r2SCAN, for the best-conducting or the mean polarisation gives the yttrium indium carbide Y$_7$In$_3$C$_2$ [Cmmm] an energy of the lowest plasmon for the best-conducting or the mean polarisation of 13.18 eV.
r2SCAN, for the best-conducting or the mean polarisation gives MgPdGa intermetallic [Pnma] an energy of the lowest plasmon for the best-conducting or the mean polarisation of 14.89 eV.
r2SCAN+rVV10, for the best-conducting or the mean polarisation gives ordered AgTe$_{1.5}$Se$_{0.5}$ [P$\bar{3}$m1] an energy of the lowest plasmon for the best-conducting or the mean polarisation of 16.05 eV.
r2SCAN, for the best-conducting or the mean polarisation predicts that Li$_2$PdPt intermetallic [P$\bar{6}$m2] has an energy of the lowest plasmon for the best-conducting or the mean polarisation of 8.23 eV.
r2SCAN, for the best-conducting or the mean polarisation predicts that the barium aluminum germanide BaAl$_6$Ge$_2$ [P4/mmm] (wavelength: 354, thickness: 10) has an energy of the lowest plasmon for the best-conducting or the mean polarisation of 13.18 eV.
r2SCAN, for the best-conducting or the mean polarisation gives Hf3CTe [Cmcm] an energy of the lowest plasmon for the best-conducting or the mean polarisation of 19.10 eV.
r2SCAN+rVV10, for the best-conducting or the mean polarisation predicts that K$_2$Ba$_2$Pt intermetallic [P3m1] has an energy of the lowest plasmon for the best-conducting or the mean polarisation of 5.99 eV.
r2SCAN, for the best-conducting or the mean polarisation predicts that LiMgCd intermetallic [I4mm] has an energy of the lowest plasmon for the best-conducting or the mean polarisation of 9.80 eV.
r2SCAN+rVV10, for the best-conducting or the mean polarisation gives yttrium diselenide [P4/nmm] an energy of the lowest plasmon for the best-conducting or the mean polarisation of 18.04 eV.
r2SCAN+rVV10, for the best-conducting or the mean polarisation gives MgPtSn [F-43m] an energy of the lowest plasmon for the best-conducting or the mean polarisation of 2.89 eV.
r2SCAN, for the best-conducting or the mean polarisation gives LiZnGa [P-6m2] an energy of the lowest plasmon for the best-conducting or the mean polarisation of 12.73 eV.
r2SCAN, for the best-conducting or the mean polarisation gives the scandium osmium carbide Sc$_3$OsC$_4$ [Immm] an energy of the lowest plasmon for the best-conducting or the mean polarisation of 13.60 eV.